Simulation summary

r2SCAN meta-GGA run on Rb2Mg2Si2O7 (space group P-31m), (10-10) surface plane finished: surface energy σ = 0.56 J m-2
r2SCAN meta-GGA run on Be2SnSiAs4 (space group I-4), (213) surface (remark: may be polar) finished: surface energy σ = 0.99 J m-2
r2SCAN meta-GGA run on Mg3OsO6 (space group R-3), (11-23) surface finished: surface energy σ = 1.25 J m-2
r2SCAN meta-GGA run on Cu2HgSiS4 (space group I-42m), (101) surface finished: surface energy σ = 0.46 J m-2
r2SCAN meta-GGA run on AlHf3N4 (aluminum hafnium nitride) (space group Pm-3m), (310) surface plane finished: surface energy σ = 1.21 J m-2
r2SCAN meta-GGA run on MnFe3 (space group Pm-3n), (110) surface finished: surface energy σ = 2.46 J m-2
r2SCAN+rVV10 run on SbTe2 (space group P-3m1), (10-11) surface plane (remark: perhaps lowered by a distortion) finished: surface energy σ = 0.26 J m-2
r2SCAN meta-GGA run on Li8CeO6 (lithium cerium oxide) (space group R-3), (2-1-16) surface plane finished: surface energy σ = 0.83 J m-2
r2SCAN meta-GGA run on MgBeSn2P4 (magnesium beryllium tin phosphide) (space group I-4), (100) surface plane finished: surface energy σ = 0.94 J m-2
r2SCAN meta-GGA run on Nb-Sn compound NbSn (space group P63/mmc), (20-21) surface plane (remark: perhaps lowered by a distortion) finished: surface energy σ = 0.87 J m-2
r2SCAN meta-GGA run on Pa-Sc-Fe compound PaSc2Fe (space group Cmcm), (023) surface plane, spin polarization neglected finished: surface energy σ = 1.36 J m-2
r2SCAN meta-GGA run on Th-Pt-Al compound ThPtAl (space group P-62m), (11-20) surface plane finished: surface energy σ = 1.45 J m-2
r2SCAN meta-GGA run on Y-Co compound Y2Co17 (space group R-3m), (01-11) surface plane finished: surface energy σ = 2.21 J m-2
r2SCAN meta-GGA run on La3CSb (space group Cmcm), (130) surface finished: surface energy σ = 0.62 J m-2
r2SCAN meta-GGA run on Ca3IrSi3 (calcium iridium silicide) (space group Cmcm), (010) surface plane finished: surface energy σ = 0.89 J m-2
r2SCAN+rVV10 run on CuBe2GaTe4 (space group I-4), (100) surface finished: surface energy σ = 0.86 J m-2
r2SCAN+rVV10 run on Pd-In compound Pd2In3 (space group P-3m1), (01-11) surface plane finished: surface energy σ = 1.14 J m-2
r2SCAN meta-GGA run on NaCa2OsO6 (space group P21/c), (10-1) surface finished: surface energy σ = 0.87 J m-2
r2SCAN meta-GGA run on Mn-Ga compound Mn5Ga6 (space group C2/m), (110) surface plane finished: surface energy σ = 1.27 J m-2
r2SCAN+rVV10 run on Tl3BSe2S (space group P21/m), (021) surface plane finished: surface energy σ = 0.31 J m-2
r2SCAN meta-GGA run on SrSi4O9 (space group P321), (10-11) surface plane (remark: may be polar) finished: surface energy σ = 1.40 J m-2
r2SCAN meta-GGA run on ZnZrNb2O8 (zinc zirconium niobium oxide) (space group P2), (111) surface plane finished: surface energy σ = 1.22 J m-2
GGA-PBEsol run on NaZn4Sb3 (sodium zinc antimonide) (space group P63/mmc), (0001) surface plane finished: surface energy σ = 0.34 J m-2
r2SCAN meta-GGA run on CuCdAlTe3 (copper cadmium aluminum telluride) (space group C222), (011) surface plane finished: surface energy σ = 0.35 J m-2